Simulation summary

An ordered monolayer of the amine C4H11N (R-NH2 → RNH2*, R = butyl) on clean rutile SnO2(110) slab (2.33 molecules/nm², 1 per cell) was studied in BEEF-vdW on rev-vdW-DF2 geometries (remark: this kind of calculation missed its lab check; sensitive to the slab's thickness; such changes were mostly too negative), where its change in work function after coating, taken as the vacuum-level step with band bending neglected equals -2.02 eV.